First-principles data

Crystal & Case & Method & Remark & Result \\
\hline
amorphous Al2O3 surface with an OH density of 7.2 nm⁻² & reaction C6H15OSi* + H2 → C6H16OSi + H* at a full inhibitor layer of butyl(dimethylamino)dimethylsilane (bound by SiMe2(nBu)(NMe2) + H* → SiC6H15* + C2H7N; 2.7 per nm²), 1.11 nm² cell, gas at 10 Pa & transition-state theory on HSE06-D3(BJ)//r²SCAN+rVV10 & r2SCAN+rVV10 missed its lab check on layers' densities and losses; one patch of a glass that a learned potential made; the slab has a lower form & Arrhenius activation energy of the surface reaction starting from the adsorbed state at 250 °C 1.81 eV; log10 of the first-order rate constant for reaction of the adsorbed species, in s⁻¹, at 250 °C -5.9; log10 of the rate constant of the reverse reaction in s⁻¹ at 250 °C 12.6; log10 of the fraction of impinging molecules that react at 250 °C -20.3 \\
amorphous HfO2 surface with an OH density of 6.7 nm⁻² & reaction O-[C3H9Si]* + GaMe3 → O-GaMe2* + [C3H9Si]Me (GaMe3 = trimethylgallium) at a full inhibitor layer of (dimethylamino)trimethylsilane (bound by SiMe3(NMe2) + H* → SiC3H9* + C2H7N; 2.5 per nm²), less one molecule per cell,, 1.19 nm² cell, gas at 10 Pa & transition-state theory on optB88-vdW//r²SCAN+rVV10 & not checked against measurements; one patch of a glass that a learned potential made; with estimated vibrations & log10 of the site-normalised net rate (s⁻¹) at 150 °C, parallel reactions not considered -17.7; log10 of the site-normalised net rate (s⁻¹) at 250 °C, parallel reactions not considered -14.8; log10 of the site-normalised net rate (s⁻¹) at 350 °C, parallel reactions not considered -12.8 \\
amorphous SiO2 with 4.1 OH per nm² & reaction AlHMe2 → AlC2H6* + H* (AlHMe2 = hydridodimethylaluminium), 1.45 nm² cell, gas at 10 Pa & transition-state theory on optB88-vdW//r²SCAN+rVV10 & r2SCAN+rVV10 missed its lab check on sticking probabilities; one patch of a glass that a learned potential made; the slab has a lower form; with estimated vibrations & log10 of the site-normalised net rate (s⁻¹) at 150 °C, parallel reactions not considered -0.3; log10 of the site-normalised net rate (s⁻¹) at 250 °C, parallel reactions not considered 0.1; log10 of the site-normalised net rate (s⁻¹) at 350 °C, parallel reactions not considered -0.1; log10 of the site-normalised net rate (s⁻¹) at 450 °C, parallel reactions not considered -0.3 \\
TiN (100), bare & reaction Ru(cymene)(chd) → Ru(chd)* + cymene* (Ru(cymene)(chd) = (1,3-cyclohexadiene)(p-cymene)ruthenium) at a full inhibitor layer of acetylacetone (enol) (bound by Hacac → C5H7O2* + ½ H2; 3.4 per nm²), less one molecule per cell,, 1.78 nm² cell, gas at 10 Pa & transition-state theory on optB88-vdW//r²SCAN+rVV10 & not checked against measurements; from a constrained structure, not a true saddle; its electronic state is in doubt; with estimated vibrations & log10 of the first-order rate constant for reaction of the adsorbed species, in s⁻¹, at 250 °C -37.0 \\
clean Mo(110) & MoF6 adsorbed on a full inhibitor layer of trimethoxy(propyl)silane (bound by Si(nPr)(OMe)3 → SiC5H13O2* + CH2O* + ½ H2; 2.0 per nm²), less one molecule per cell,, 1.54 nm² cell & transition-state theory on optB88-vdW//r²SCAN+rVV10 & not checked against measurements; the reference layer relaxed to a lower form; with estimated vibrations & activation energy of non-dissociative desorption at 400 °C (Arrhenius) 4.43 eV; log10 of the molecular desorption rate constant in s⁻¹ at 250 °C -26.5; log10 of the molecular desorption rate constant in s⁻¹ at 400 °C -17.0; log10 of the molecular desorption rate constant in s⁻¹ at 550 °C -10.9 \\
hydroxylated monoclinic ZrO2 (-111) surface with a bridging OH density of 4.5 nm⁻² & reaction O-H* + Ru(cymene)(chd) → O-Ru(chd)(cymene·H)* (Ru(cymene)(chd) = (1,3-cyclohexadiene)(p-cymene)ruthenium), 1.33 nm² cell, gas at 10 Pa & transition-state theory on optB88-vdW//r²SCAN+rVV10 & r2SCAN+rVV10 missed its lab check on sticking probabilities; a lower path may exist; the product can fall back, so it assumes a further step that takes 1 s; with estimated vibrations & log10 of the site-normalised net rate (s⁻¹) at 150 °C, parallel reactions not considered -15.3; log10 of the site-normalised net rate (s⁻¹) at 250 °C, parallel reactions not considered -15.2; log10 of the site-normalised net rate (s⁻¹) at 350 °C, parallel reactions not considered -15.2; log10 of the site-normalised net rate (s⁻¹) at 450 °C, parallel reactions not considered -15.2 \\
bare Ge(100), with buckled dimers (p(2×2)) & reaction Ge2H6 → GeH2(GeH3)* + H*, 1.28 nm² cell & r²SCAN+rVV10 & - & zero-point correction to the TS energy referenced to the separated reactants -0.08 eV \\
clean Ru(0001) & full inhibitor layer of imidazole (bound by imidazole → C3H3N2* + ½ H2), 1.57 nm² cell, 4.4 molecules per nm² & rev-vdW-DF2//r²SCAN+rVV10 & r2SCAN+rVV10 missed its lab check on layers' densities and losses; this form may be reached only by further steps & average ΔE of reaction per molecule -1.01 eV \\